DFT results

## gas-phase reaction AuMe(NCMe) → AuMe + MeCN, NCMe: acetonitrile
a collision-limit estimate on PBE0-D3(BJ) results
remark: not checked against measurements
log10 of an upper bound on the high-pressure rate constant in s⁻¹ (200 °C): 4.9
log10 of an upper bound on the high-pressure rate constant in s⁻¹ (300 °C): 7.0
log10 of an upper bound on the high-pressure rate constant in s⁻¹ (400 °C): 8.5

## gas-phase reaction P(SH)3 → P(SH)2 + SH
a collision-limit estimate on ωB97M-V//PBE0-D3(BJ) results
remark: not checked against measurements
log10 of an upper bound on the high-pressure rate constant in s⁻¹ (200 °C): -10.3
log10 of an upper bound on the high-pressure rate constant in s⁻¹ (300 °C): -5.3
log10 of an upper bound on the high-pressure rate constant in s⁻¹ (400 °C): -1.8

## the gas-phase reaction [BeI2]2 → 2 BeI2
a collision-limit estimate on CCSD(T)//PBE0-D3(BJ) results
remark: not checked against measurements
log10 of an upper bound on the high-pressure rate constant in s⁻¹ (200 °C): 7.3
log10 of an upper bound on the high-pressure rate constant in s⁻¹ (300 °C): 9.1
log10 of an upper bound on the high-pressure rate constant in s⁻¹ (400 °C): 10.4

## gas-phase reaction TaCl2(NMe2)3 → TaCl2(NMe2)2 + NMe2
a collision-limit estimate on PBE0-D3(BJ) results
remark: not checked against measurements
log10 of an upper bound on the high-pressure rate constant in s⁻¹ (200 °C): -9.9
log10 of an upper bound on the high-pressure rate constant in s⁻¹ (300 °C): -4.8
log10 of an upper bound on the high-pressure rate constant in s⁻¹ (400 °C): -1.3

## gas-phase reaction SnH3 → SnH2 + H
a collision-limit estimate on PBE0-D3(BJ) results
remark: not checked against measurements
log10 of an upper bound on the high-pressure rate constant in s⁻¹ (200 °C): -6.5
log10 of an upper bound on the high-pressure rate constant in s⁻¹ (300 °C): -2.6
log10 of an upper bound on the high-pressure rate constant in s⁻¹ (400 °C): 0.2

## gas-phase reaction InH2(OH) → InH(OH) + H
a collision-limit estimate on ωB97M(2)//PBE0-D3(BJ) results
remark: not checked against measurements
log10 of an upper bound on the high-pressure rate constant in s⁻¹ (200 °C): -15.6
log10 of an upper bound on the high-pressure rate constant in s⁻¹ (300 °C): -10.0
log10 of an upper bound on the high-pressure rate constant in s⁻¹ (400 °C): -6.0

## gas-phase reaction SnCl3(OMe) → SnCl3 + OMe
a collision-limit estimate on r2SCAN-D4//PBE0-D3(BJ) results
remark: not checked against measurements
log10 of an upper bound on the high-pressure rate constant in s⁻¹ (200 °C): -11.4
log10 of an upper bound on the high-pressure rate constant in s⁻¹ (300 °C): -6.2
log10 of an upper bound on the high-pressure rate constant in s⁻¹ (400 °C): -2.5

## the gas-phase reaction Ge(CH2tBu)Cl3 → GeCl3 + CH2tBu
a collision-limit estimate on r2SCAN-D4//PBE0-D3(BJ) results
remark: not checked against measurements
log10 of an upper bound on the high-pressure rate constant in s⁻¹ (200 °C): -11.5
log10 of an upper bound on the high-pressure rate constant in s⁻¹ (300 °C): -5.9
log10 of an upper bound on the high-pressure rate constant in s⁻¹ (400 °C): -2.0

## gas-phase reaction Cu(hfac)(thf) → Cu(hfac) + THF, hfac: hexafluoroacetylacetonato, thf: tetrahydrofuran
a collision-limit estimate on ωB97M-V//PBE0-D3(BJ) results
remark: not checked against measurements
log10 of an upper bound on the high-pressure rate constant in s⁻¹ (200 °C): 6.6
log10 of an upper bound on the high-pressure rate constant in s⁻¹ (300 °C): 8.6
log10 of an upper bound on the high-pressure rate constant in s⁻¹ (400 °C): 10.1

## gas-phase reaction SiMe3(OSiH3) → SiMe2(OSiH3) + Me
a collision-limit estimate on CCSD(T)//PBE0-D3(BJ) results
remark: not checked against measurements
log10 of an upper bound on the high-pressure rate constant in s⁻¹ (200 °C): -24.3
log10 of an upper bound on the high-pressure rate constant in s⁻¹ (300 °C): -16.8
log10 of an upper bound on the high-pressure rate constant in s⁻¹ (400 °C): -11.5

## gas-phase reaction SiMe3(OH) → SiMe3 + OH
a collision-limit estimate on r2SCAN-D4//PBE0-D3(BJ) results
remark: not checked against measurements
log10 of an upper bound on the high-pressure rate constant in s⁻¹ (200 °C): -39.8
log10 of an upper bound on the high-pressure rate constant in s⁻¹ (300 °C): -29.7
log10 of an upper bound on the high-pressure rate constant in s⁻¹ (400 °C): -22.7

## the gas-phase reaction HfCp2(NEt2)2 → HfCp2(NEt2) + NEt2
a collision-limit estimate on ωB97M(2)//PBE0-D3(BJ) results
remark: not checked against measurements
log10 of an upper bound on the high-pressure rate constant in s⁻¹ (200 °C): -13.2
log10 of an upper bound on the high-pressure rate constant in s⁻¹ (300 °C): -7.3
log10 of an upper bound on the high-pressure rate constant in s⁻¹ (400 °C): -3.1

## gas-phase reaction SiMe2 → SiMe + Me
a collision-limit estimate on r2SCAN-D4//PBE0-D3(BJ) results
remark: not checked against measurements
log10 of an upper bound on the high-pressure rate constant in s⁻¹ (200 °C): -14.2
log10 of an upper bound on the high-pressure rate constant in s⁻¹ (300 °C): -8.7
log10 of an upper bound on the high-pressure rate constant in s⁻¹ (400 °C): -4.8

## gas-phase reaction Se(nPr)Cl → SeCl + nPr
a collision-limit estimate on r2SCAN-D4//PBE0-D3(BJ) results
remark: not checked against measurements
log10 of an upper bound on the high-pressure rate constant in s⁻¹ (200 °C): -7.5
log10 of an upper bound on the high-pressure rate constant in s⁻¹ (300 °C): -2.9
log10 of an upper bound on the high-pressure rate constant in s⁻¹ (400 °C): 0.3

## gas-phase reaction Mo(OEt)5 → Mo(OEt)4 + OEt
a collision-limit estimate on ωB97M(2)//PBE0-D3(BJ) results
remark: not checked against measurements
log10 of an upper bound on the high-pressure rate constant in s⁻¹ (200 °C): -14.4
log10 of an upper bound on the high-pressure rate constant in s⁻¹ (300 °C): -8.2
log10 of an upper bound on the high-pressure rate constant in s⁻¹ (400 °C): -3.9

## gas-phase reaction Mg(OtBu)2 → Mg(OtBu) + OtBu
a collision-limit estimate on CCSD(T)//PBE0-D3(BJ) results
remark: not checked against measurements
log10 of an upper bound on the high-pressure rate constant in s⁻¹ (200 °C): -26.5
log10 of an upper bound on the high-pressure rate constant in s⁻¹ (300 °C): -18.6
log10 of an upper bound on the high-pressure rate constant in s⁻¹ (400 °C): -13.0

## gas-phase reaction MgCl(NHMe) → MgCl + NHMe
a collision-limit estimate on r2SCAN-D4//PBE0-D3(BJ) results
remark: not checked against measurements
log10 of an upper bound on the high-pressure rate constant in s⁻¹ (200 °C): -12.9
log10 of an upper bound on the high-pressure rate constant in s⁻¹ (300 °C): -7.6
log10 of an upper bound on the high-pressure rate constant in s⁻¹ (400 °C): -3.8

## the gas-phase reaction SiHCl3 → SiHCl2 + Cl
a collision-limit estimate on ωB97M(2)//PBE0-D3(BJ) results
remark: not checked against measurements
log10 of an upper bound on the high-pressure rate constant in s⁻¹ (200 °C): -33.6
log10 of an upper bound on the high-pressure rate constant in s⁻¹ (300 °C): -24.7
log10 of an upper bound on the high-pressure rate constant in s⁻¹ (400 °C): -18.4

## gas-phase reaction RuH2(PF3)4 → RuH(PF3)4 + H
a collision-limit estimate on r2SCAN-D4//PBE0-D3(BJ) results
remark: not checked against measurements
log10 of an upper bound on the high-pressure rate constant in s⁻¹ (200 °C): -17.6
log10 of an upper bound on the high-pressure rate constant in s⁻¹ (300 °C): -11.7
log10 of an upper bound on the high-pressure rate constant in s⁻¹ (400 °C): -7.5

## gas-phase reaction GaMe(NMe2)2 → GaMe(NMe2) + NMe2
a collision-limit estimate on r2SCAN-D4//PBE0-D3(BJ) results
remark: not checked against measurements
log10 of an upper bound on the high-pressure rate constant in s⁻¹ (200 °C): -11.8
log10 of an upper bound on the high-pressure rate constant in s⁻¹ (300 °C): -6.3
log10 of an upper bound on the high-pressure rate constant in s⁻¹ (400 °C): -2.5

## gas-phase reaction Sn(nBu)Cl3 → SnCl3 + nBu
a collision-limit estimate on CCSD(T)//PBE0-D3(BJ) results
remark: not checked against measurements
log10 of an upper bound on the high-pressure rate constant in s⁻¹ (200 °C): -11.5
log10 of an upper bound on the high-pressure rate constant in s⁻¹ (300 °C): -6.0
log10 of an upper bound on the high-pressure rate constant in s⁻¹ (400 °C): -2.1

## gas-phase reaction Ti(SiH3)Cl3 → TiCl3 + SiH3
a collision-limit estimate on ωB97M-V//PBE0-D3(BJ) results
remark: not checked against measurements
log10 of an upper bound on the high-pressure rate constant in s⁻¹ (200 °C): 1.0
log10 of an upper bound on the high-pressure rate constant in s⁻¹ (300 °C): 3.9
log10 of an upper bound on the high-pressure rate constant in s⁻¹ (400 °C): 6.0

## the gas-phase reaction Zn(CF3)2 → Zn(CF3) + CF3
a collision-limit estimate on ωB97M(2)//PBE0-D3(BJ) results
remark: not checked against measurements
log10 of an upper bound on the high-pressure rate constant in s⁻¹ (200 °C): -14.0
log10 of an upper bound on the high-pressure rate constant in s⁻¹ (300 °C): -8.2
log10 of an upper bound on the high-pressure rate constant in s⁻¹ (400 °C): -4.1

## gas-phase reaction MgCpMe → MgCp + Me
a collision-limit estimate on CCSD(T)//PBE0-D3(BJ) results
remark: not checked against measurements
log10 of an upper bound on the high-pressure rate constant in s⁻¹ (200 °C): -12.1
log10 of an upper bound on the high-pressure rate constant in s⁻¹ (300 °C): -6.9
log10 of an upper bound on the high-pressure rate constant in s⁻¹ (400 °C): -3.2